Task: estimate the DD-RSH-CAM result for a molybdenum atom occupying a dysprosium lattice site in Dy2O3 (space group Ia-3) (at the 8a Wyckoff position with 6 O nearest neighbours, average distance 2.28 Å) (remark: less sure for a partly filled d or f shell; the host's gap may be too wide).
Answer: transition level above valence band (+3/+2) 2.48 eV, transition level below conduction band (+3/+2) 4.26 eV, transition level above valence band (+2/+1) 3.30 eV, transition level below conduction band (+2/+1) 3.43 eV, transition level above valence band (+1/0) 4.04 eV and transition level below conduction band (+1/0) 2.70 eV

Q: What does HSE06 hybrid DFT give for O-deficient orthorhombic Pca2_1 Hf0.75Zr0.25O2 with uncompensated vacancies on 1.56% of the O sites (relaxed lattice parameters and positions (zero stress), one Hf24Zr8O63 SQS, no configurational averaging) (remark: not checked against measurements)?
A: The Hill bulk modulus is 215 GPa and the Hill shear modulus is 115 GPa.